Compound, System, Method, Transition-state Ru–O bond length for the bond being broken [Å], "Transition-state imaginary-mode wavenumber with immobile slab atoms, sign dropped [cm^-1]", q_Bader(ads) at the TS [e], Zero-point vibrational energy correction to the forward reaction barrier [eV]
decomposition of adsorbed Ru(CO)4 to adsorbed Ru(CO)3 and adsorbed CO on Ru(0001) with 9.8 preadsorbed H atoms per nm², 1.02 nm² cell, rev-vdW-DF2, 2.99, 19, -0.53, -0.02